{"compound": "GeSb4S7", "space_group": "P21/m", "method": "r2SCAN+rVV10 shifted to the HSE06 gap", "long-wavelength refractive index": 3.35, "electronic dielectric constant": 11.2, "n at 589 nm": 4.05, "double refraction at long wavelengths": 0.523, "birefringence at 589 nm": 0.999, "lowest photon energy with direct absorption coefficient α_dir ≥ 1 μm⁻¹ [eV]": 1.82}
{"compound": "Zr2IrCu", "space_group": "P21/m", "method": "DFT-r2SCAN", "average interband ε₂ between 800 and 2500 nm": 44}
{"compound": "RbKMoS4", "space_group": "P21/m", "method": "r2SCAN+rVV10", "unsigned quadrupole coupling constant (QCC) of K [MHz]": 1.87, "K NQR frequency ν_NQR (highest line) [MHz]": 1.07, "electric field gradient (EFG) Vzz at molybdenum nuclei [×10²¹ V/m²]": 1.30, "asymmetry parameter η of the Mo EFG tensor": 0.99, "unsigned quadrupole coupling constant (QCC) of Mo [MHz]": 0.690, "Mo NQR frequency ν_NQR (highest line) [MHz]": 0.183}
{"compound": "RbK2US4", "space_group": "P2/m", "method": "DFT-HSE06", "theoretical minimum vertical gap between the valence and conduction bands [eV]": 2.31}
{"compound": "NaEu2O3", "space_group": "Immm", "method": "DFT-r2SCAN", "volume magnetization μ0M [T]": 1.67, "Fermi-level spin polarization [%]": 100}
{"compound": "VMoCr2", "space_group": "F-43m", "method": "DFT-r2SCAN", "⟨q_Bader⟩(V) [e]": 0.58, "⟨q_Bader⟩(Mo) [e]": -0.66, "⟨q_Bader⟩(Cr) [e]": 0.04}
{"compound": "AlSAt", "space_group": "Pca21", "method": "r2SCAN+rVV10", "ΔHf [eV/atom]": -0.92}
{"compound": "FePa4O10", "space_group": "I4/m", "method": "DFT-r2SCAN", "DOS(EF) (with SOC) [per eV per atom]": 0.78}
{"compound": "IrPSeS3", "space_group": "C2/m", "method": "DFT-r2SCAN", "r2SCAN gap without SOC [eV]": 1.55}
{"compound": "LaCu4Ga", "space_group": "Cmmm", "method": "DFT-r2SCAN", "imaginary dielectric function ε2 (interband only) at 3 eV": 9.4, "imaginary dielectric function ε2 (interband only) at 5 eV": 7.6}
{"compound": "ScTa2B6", "space_group": "P6/mmm", "method": "DFT-r2SCAN", "imaginary dielectric function ε2 (interband only) at 3 eV": 13, "imaginary dielectric function ε2 (interband only) at 5 eV": 8.2}
{"compound": "Na3MnH8", "space_group": "I-42m", "method": "r2SCAN + SOC", "magnitude of the valence-band spin splitting [meV]": 0.00, "conduction band spin-splitting energy [meV]": 0.00}
{"compound": "ZrCuAgZn", "space_group": "F-43m", "method": "DFT-r2SCAN", "zinc 3d occupation number per atom": 9.9, "EF-referenced center of mass of the occupied Zn 3d partial DOS [eV]": -7.55}
{"compound": "Nb14IrPt", "space_group": "Cmmm", "method": "DFT-r2SCAN", "mean atomic volume [Å3/atom]": 17.5}
{"compound": "LaRuAl4", "space_group": "Pmma", "method": "DFT-r2SCAN", "density of states at the Fermi level [per eV per atom]": 0.40}
{"compound": "RbKHgO", "space_group": "Imm2", "method": "r2SCAN+rVV10 shifted to the HSE06 gap", "refractive index na at 589 nm": 1.36, "refractive index along the b axis at 589 nm": 2.55, "refractive index n in the crystallographic c direction at λ = 589 nm": 2.53}